r2SCAN run on Sr6Ga2RuO12 (space group C2/m) finished: shear modulus = 66.6 GPa, Young's modulus = 169 GPa, Poisson ratio = 0.27, density = 5.58 g/cm³, hydrostatic bulk modulus = 123 GPa, universal anisotropy index = 0.04